Simulation summary

Crystal; Space group; Case; Theory; Remark; ΔQ (-1/-2) [amu^½ Å]; Maximum ionic displacement between the -1 and -2 charge states [Å]
4H-SiC; P63mc; nearest-neighbor Mg_Si–F_i pair, at a hexagonal (h) Si lattice site, total spin moment 0 μB in the -1 charge state and 1 μB in the -2 charge state, a metastable rather than ground state in the -1 charge state; r2SCAN; one charge is never the lowest (negative U); 9.29; 1.95